{"formula": "RbDy(SO4)2", "sg": "Pnna", "xc": "r2SCAN", "bulk-to-shear modulus ratio": 1.68, "longitudinal sound velocity v_L [km s⁻¹]": 4.01, "transverse wave speed c_T [km s⁻¹]": 2.31, "average speed of sound [km s⁻¹]": 2.57, "θ_D [K]": 319, "κ_ph,min [W/m·K]": 0.84}
{"formula": "Pt2Al", "sg": "Pmma", "xc": "r2SCAN", "remark": "metallic, and in good metals electrons carry most of the heat", "bulk-to-shear modulus ratio": 2.41, "longitudinal sound velocity v_L [km s⁻¹]": 4.73, "transverse wave speed c_T [km s⁻¹]": 2.45, "average speed of sound [km s⁻¹]": 2.74, "θ_D [K]": 334, "κ_ph,min [W/m·K]": 0.90}
{"formula": "BaMgMnS₃", "sg": "Cmcm", "xc": "r2SCAN", "bulk-to-shear modulus ratio": 1.87, "longitudinal sound velocity v_L [km s⁻¹]": 4.75, "transverse wave speed c_T [km s⁻¹]": 2.66, "average speed of sound [km s⁻¹]": 2.96, "θ_D [K]": 311, "κ_ph,min [W/m·K]": 0.70}
{"formula": "Ba₂Au₄Zn₃Ge", "sg": "P4̄m2", "xc": "r2SCAN", "remark": "metallic, and in good metals electrons carry most of the heat", "bulk-to-shear modulus ratio": 3.54, "longitudinal sound velocity v_L [km s⁻¹]": 3.11, "transverse wave speed c_T [km s⁻¹]": 1.41, "average speed of sound [km s⁻¹]": 1.59, "θ_D [K]": 167, "κ_ph,min [W/m·K]": 0.41}